{"formula": "antifluorite Na₂Se", "xc": "DFT (PBEsol)", "Poisson's ratio (Hill average)": 0.248, "longitudinal speed of sound in a polycrystal [km/s]": 4.130, "transverse speed of sound in a polycrystal [km/s]": 2.392, "elastic Debye temperature [K]": 266.8}
{"formula": "zincblende SiGe", "sg": "F4̄3m", "case": "+1% biaxial strain in the (001) plane", "xc": "DFT (PBEsol)", "Poisson's ratio (Hill average)": 0.204, "longitudinal speed of sound in a polycrystal [km/s]": 6.253, "transverse speed of sound in a polycrystal [km/s]": 3.815, "elastic Debye temperature [K]": 451.1}